## two-atom system of uncharged Ne and Tc in free space, lowest electronic state found, unrestricted calculation
scalar-relativistic r²SCAN results
net unpaired electron count at an internuclear distance of 1.8 Å: 5
net unpaired electron count at an internuclear distance of 2 Å: 5
net unpaired electron count at an internuclear distance of 2.2 Å: 5
net unpaired electron count at an internuclear distance of 2.4 Å: 5
net unpaired electron count at an internuclear distance of 2.6 Å: 5
net unpaired electron count at an internuclear distance of 2.8 Å: 5

## Ru at the Σ11 (113)[1-10] symmetric tilt grain boundary in fcc Ir, substituting for Ir, 8.16 solute atoms per nm²
PBEsol + Landauer transport results
remark: the same calculation in r2SCAN missed its lab check on pure metals' clean boundaries; the solute hardly binds there; the solute's site lies off the boundary plane; may not be converged
RA_doped − RA_clean: 0.048 fΩ m²
area-normalized resistance: 0.327 fΩ m²
mean electron reflection probability: 40.1 %
area-normalised Landauer conductance, G/A: 1.227 ×10¹⁵ S/m²